Calculated properties

We ran PET-MAD-S 1.6 (machine-learned potential) on In6Bi2SbSe3 in #12 and found that its bulk modulus is 57 GPa.